Simulation summary

Within RPBE//r2SCAN+rVV10, the etch step (*Si)GeCl3 + HCl(g) → *SiH + GeCl4(g) (HCl breaking the last Ge-Si back bond) on (111)-oriented silicon in which every top surface atom carries one H atom (simulation box with 1.15 nm² in-plane area) (remark: not checked against measurements) is found to have an adsorption energy before reaction (negative if bound) of 0.04 eV, a reaction energy (from the separated reactants to the separated products) of -0.32 eV, a reaction energy (from the separated reactants to the adsorbed products, before desorption) of -0.15 eV and a desorption energy of the gaseous product of -0.17 eV.
The reaction O-H* + SiCl4 → O-SiCl3* + HCl (first ligand exchange) on α-cristobalite SiO$_{2}$(101) terminated by 4.9 non-geminal single silanol groups per nm² (slab model with a 1.63 nm² lateral cell) was studied in ωB97M-V//r2SCAN+rVV10 (remark: not checked against measurements), where its adsorption energy before reaction (negative if bound) equals -0.45 eV, its reaction energy (from the separated reactants to the separated products) equals -0.52 eV, its reaction energy (from the separated reactants to the adsorbed products, before desorption) equals -0.94 eV and its desorption energy of the gaseous product equals 0.41 eV.